First-principles data

MgRbBO$_{3}$ (space group P6$_{3}$/mmc, No. 194) | DFT (LDA) | theoretical minimum vertical band gap: 4.260 eV
MgLi$_{6}$F$_{8}$ (space group Fm$\bar{3}$m, No. 225) | DFT-PBEsol (remark: doubtful) | hole effective mass (harmonic mean over directions): 3.550 mₑ
CdHgSe2 (space group C2) | DFT-PBE | D$_{calc}$: 7.248 g cm⁻³ | ⟨d$_{NN}$⟩: 2.599 Å | unit cell dimension a: 21.09 Å | b-axis lattice constant: 4.341 Å | lattice constant c: 7.528 Å | conventional unit cell angle β: 110.1 °
PbZnSSe (space group P4/mmm) | DFT (r2SCAN) | unit cell dimension a: 3.988 Å | lattice constant c: 5.811 Å | D$_{calc}$: 6.894 g cm⁻³ | ⟨d$_{NN}$⟩: 2.820 Å | shortest Zn–neighbor distance in the first coordination shell: 2.820 Å | maximum first-shell bond length around zinc: 2.905 Å
AlBiO$_{3}$ (space group P6$_{3}$/mmc, No. 194), lattice fixed to that of LuAlO$_{3}$ | HSE06@PBE | theoretical band-gap energy: 2.3 eV
AgTi$_{3}$ (space group Pm$\bar{3}$m, No. 221), under biaxial strain of +2% in the (001) plane, other dimensions fixed | DFT (r2SCAN) | magnetic moment: 0.0 μB per atom
PtNiPdFe (space group P4/mmm, No. 123), -2.4% equibiaxial strain in (001) | EAM (force field) | volume: 13 Å³/atom
Zn$_{2}$SnSeTe$_{2}$ (space group P$\bar{3}$m1, No. 164) | DFT (LDA) | formation enthalpy: -0.2 eV per atom
AlB$_{2}$N$_{2}$P (space group P3m1, No. 156) | revTPSS | theoretical minimum vertical band gap: 1.175 eV
cubic CdS (space group F$\bar{4}$3m, No. 216), -0.75% equibiaxial strain in (111) | PBEsol0 | theoretical band-gap energy: 2.7 eV [observed: unstrained CdS (sphalerite, F-43m): band gap 2.42 eV (298 K)]
Ag$_{3}$Ir (space group Cmmm, No. 65), under 4 GPa | DFT (r2SCAN) | DOS within ~0.2 eV of E$_{F}$: 0.571 states/eV per atom | ⟨v$_{F}$⟩: 5.656 10⁵ m/s
Hf$_{2}$ThO$_{6}$ (space group C2/m, No. 12) | hybrid DFT (HSE06) | theoretical minimum vertical band gap: 6.787 eV